HSE06 (partly with r²SCAN force constants) + T-matrix and Boltzmann transport gives Au on Zn's site in ZnInGaO4 (space group R3m) (ordered model, charge +1, no free-carrier scattering, 1e20 defects/cm³, averaged over directions) (remark: the same calculation in r2SCAN missed its lab check on dopants that give free carriers; the real, disordered material conducts heat much less well) a lattice thermal conductivity at 300 K with defect scattering from the mass difference only of 19.1 W/(m·K).
r²SCAN + T-matrix and Boltzmann transport gives a Cd-on-C substitution in 3C-SiC (charge +4, no free-carrier scattering) (remark: this method missed its lab check on dopants that give free carriers; the defect's scattering is probably a little low) a κ_ph (T = 300 K, n_def = 1 × 10¹⁷ cm⁻³) of 474 W/(m·K), a κ_ph (T = 300 K, n_def = 1 × 10¹⁸ cm⁻³) of 447 W/(m·K), a lattice thermal conductivity κ_l (300 K, 1e19 defects/cm³) of 360 W/(m·K), a phononic thermal conductivity at 300 K with 1 × 10²⁰ defects per cubic centimeter of 159 W/(m·K) and a k_L (300 K, defect conc. 1e21 cm⁻³) of 36.8 W/(m·K).
PBEsol (partly with r²SCAN force constants) + T-matrix and Boltzmann transport predicts that a H-on-As substitution in B3 AlAs (neutral, H relaxed off the site, like an interstitial beside a vacancy) (remark: the same calculation in r2SCAN missed its lab check) has a κ_ph (T = 300 K, n_def = 1 × 10¹⁷ cm⁻³) of 70.2 W/(m·K), a κ_ph (T = 300 K, n_def = 1 × 10¹⁸ cm⁻³) of 67.2 W/(m·K), a lattice thermal conductivity κ_l (300 K, 1e19 defects/cm³) of 50.4 W/(m·K), a phononic thermal conductivity at 300 K with 1 × 10²⁰ defects per cubic centimeter of 21.8 W/(m·K) and a k_L (300 K, defect conc. 1e21 cm⁻³) of 7.23 W/(m·K).
r²SCAN + T-matrix and Boltzmann transport predicts that the indium monovacancy (V_In) in bixbyite In₂O₃ (S6-symmetric In site, charge -3, no free-carrier scattering) (remark: this method missed its lab check on dopants that give free carriers; the defect's scattering is probably a little low; rough, as it's largely extrapolated to long waves; a lower structure may have been missed; this charge state may not be the stable one) has a k_L (300 K, defect conc. 1e21 cm⁻³) of 4.25 W/(m·K).
HSE06 (partly with r²SCAN force constants) + T-matrix and Boltzmann transport gives a Ca-on-Ge substitution in zinc-blende GeSi (ordered model, charge -2, Ca relaxed off the site, no free-carrier scattering, 1e20 defects/cm³) (remark: the same calculation in r2SCAN missed its lab check on dopants that give free carriers; from a small supercell, whose images affect the defect strongly; the real, disordered material conducts heat much less well) a LTC at 300 K with a 20 nm boundary MFP of 6.36 W/(m·K), a LTC at 300 K with a 100 nm boundary MFP of 10.8 W/(m·K) and a LTC at 300 K with a 1000 nm boundary MFP of 17.0 W/(m·K).
HSE06 (partly with r²SCAN force constants) + T-matrix and Boltzmann transport gives a Li-on-Hf substitution in monoclinic HfO₂ (charge -3, no free-carrier scattering, 1e20 defects/cm³, averaged over directions) (remark: the same calculation in r2SCAN missed its lab check on dopants that give free carriers; the defect's scattering is probably a little low; the host's anharmonic force constants fit less well than usual; rough, as an atom is too loosely held to be harmonic) a LTC at 300 K with a 20 nm boundary MFP of 4.31 W/(m·K), a LTC at 300 K with a 100 nm boundary MFP of 6.07 W/(m·K) and a LTC at 300 K with a 1000 nm boundary MFP of 8.17 W/(m·K).
PBEsol (partly with r²SCAN force constants) + T-matrix and Boltzmann transport predicts that Y on Si's site in diamond cubic Si (space group Fd-3m) (charge -1, Y relaxed off the site, no free-carrier scattering) (remark: the same calculation in r2SCAN missed its lab check on dopants that give free carriers; from a small supercell, whose images affect the defect strongly; rough, as it relaxed to another structure than r2SCAN's; that move may be an artifact of one k-point; rough, as its distortion may be an artifact of one k-point) has a κ_ph (T = 300 K, n_def = 1 × 10¹⁷ cm⁻³) of 129 W/(m·K), a κ_ph (T = 300 K, n_def = 1 × 10¹⁸ cm⁻³) of 117 W/(m·K), a lattice thermal conductivity κ_l (300 K, 1e19 defects/cm³) of 84.0 W/(m·K) and a phononic thermal conductivity at 300 K with 1 × 10²⁰ defects per cubic centimeter of 38.1 W/(m·K).
r²SCAN + T-matrix and Boltzmann transport predicts that a Si-on-O substitution in sapphire (Al₂O₃) (charge +4, Si relaxed off the site, like an interstitial beside a vacancy, no free-carrier scattering, 1e20 defects/cm³) (remark: this method missed its lab check on dopants that give free carriers; the defect's scattering is probably a little low) has a κ_L (⊥ c, 300 K) of 24.9 W/(m·K) and a κ_L ∥ c at 300 K of 25.7 W/(m·K).
PBEsol (partly with r²SCAN force constants) + T-matrix and Boltzmann transport predicts that a F-on-N substitution in hexagonal InN (charge +2, no free-carrier scattering, 1e20 defects/cm³, averaged over directions) (remark: the same calculation in r2SCAN missed its lab check on dopants that give free carriers; the host's gap nearly or wholly closes in this functional) has a lattice thermal conductivity at 300 K with defect scattering from the mass difference only of 112 W/(m·K).
r²SCAN + T-matrix and Boltzmann transport gives F on P's site in zinc-blende AlP (space group F-43m) (charge +2, F relaxed off the site, no free-carrier scattering, 1e20 defects/cm³) (remark: this method missed its lab check on dopants that give free carriers; the defect's scattering is probably a little low) a phonon thermal conductivity at 300 K with defect-induced force-constant changes but no mass difference of 40.3 W/(m·K).
PBEsol (partly with r²SCAN force constants) + T-matrix and Boltzmann transport predicts that Ge on Si's site in β-Si3N4 (space group P63/m) (neutral, 1e20 defects/cm³, averaged over directions) (remark: the same calculation in r2SCAN missed its lab check; this method makes the pure crystal's conductivity far too high) has a LTC at 300 K with a 20 nm boundary MFP of 17.9 W/(m·K), a LTC at 300 K with a 100 nm boundary MFP of 34.9 W/(m·K) and a LTC at 300 K with a 1000 nm boundary MFP of 60.8 W/(m·K).
PBEsol (partly with r²SCAN force constants) + T-matrix and Boltzmann transport gives a W-on-Al substitution in 2H-AlN (charge +3, no free-carrier scattering, averaged over directions) (remark: the same calculation in r2SCAN missed its lab check on dopants that give free carriers; the defect's scattering is probably a little low; rough, as it's largely extrapolated to long waves) a k_L (300 K, defect conc. 1e21 cm⁻³) of 20.5 W/(m·K).
r²SCAN + T-matrix and Boltzmann transport predicts that an Au-on-In substitution in zinc-blende InP (neutral, 2 unpaired electrons, 1e20 defects/cm³) (remark: this method missed its lab check; leaves out scattering by the defect's spin or reorientation; sensitive to a small gap between the defect's levels) has a lattice thermal conductivity at 300 K with defect scattering from the mass difference only of 30.7 W/(m·K) and a phonon thermal conductivity at 300 K with defect-induced force-constant changes but no mass difference of 14.9 W/(m·K).
r²SCAN + T-matrix and Boltzmann transport gives an interstitial Ni atom in zinc-blende BP (space group F4̄3m) (neutral, 1e20 defects/cm³) (remark: this method missed its lab check) a phonon thermal conductivity at 300 K including only the defect's force-constant perturbation and not its mass of 233 W/(m·K).
r²SCAN + T-matrix and Boltzmann transport gives As on O's site in MgO (space group Fm-3m) (charge -1, no free-carrier scattering, 1e20 defects/cm³) (remark: this method missed its lab check on dopants that give free carriers) a lattice thermal conductivity at 300 K with defect scattering from the mass difference only of 44.8 W/(m·K).
PBEsol (partly with r²SCAN force constants) + T-matrix and Boltzmann transport gives an interstitial Fe atom in alpha-Ga₂O₃ (charge +2, 4 unpaired electrons, no free-carrier scattering, 1e20 defects/cm³, averaged over directions) (remark: the same calculation in r2SCAN missed its lab check on dopants that give free carriers; the defect's scattering is probably a little low; leaves out scattering by the defect's spin or reorientation) a LTC at 300 K with a 20 nm boundary MFP of 4.74 W/(m·K), a LTC at 300 K with a 100 nm boundary MFP of 6.70 W/(m·K) and a LTC at 300 K with a 1000 nm boundary MFP of 9.53 W/(m·K).